Calculated properties

At the PBEsol on HSE06 bands with spin–orbit coupling level, YGaN2 (space group P-4m2) (-3% biaxial strain in the (001) plane) (remark: doubtful) shows a spherically averaged electron mobility μ_n (300 K) of 303.1 cm²/(V s), an electron mobility at 300 K averaged over directions in the strained plane of 280.2 cm²/(V s), a μ_e,⊥(300 K) along the strain-plane normal of 348.8 cm²/(V s), an orientation-averaged mobility of holes at 300 K of 33.98 cm²/(V s), an average μ_h in the strain plane at 300 K of 22.16 cm²/(V s) and a hole mobility μ_⊥ at 300 K (perpendicular to the strain plane) of 57.60 cm²/(V s).
Measurements on AlAs (F-43m) find an electron mobility of 180 cm²/(V s) (cubic, 300 K) and a hole mobility of 105 cm²/(V s) (300 K, Hall mobility, relatively pure samples). According to PBEsol on HSE06 bands with spin–orbit coupling, zinc-blende AlAs has a spherically averaged electron mobility μ_n (300 K) of 458.6 cm²/(V s) and an orientation-averaged mobility of holes at 300 K of 188.2 cm²/(V s).